Computed values

strontium hafnium phosphide SrHfP2 (space group R3m, No. 160), (11-20) facet, 9.6 Å film; r²SCAN; ionisation energy: 3.41 eV
zirconium cobalt sulfide Zr2CoS4 (space group Cm, No. 8), (010) facet, 7.2 Å film; r²SCAN; ionisation energy: 4.67 eV
BSe (space group R3m, No. 160), sheet, 1 layer; HSE06+D3; ionisation energy: 6.17 eV
sodium iridium sulfide NaIrS2 (space group P-3m1, No. 164), (10-10) facet, 15.7 Å film; LDA; ionisation energy: 4.69 eV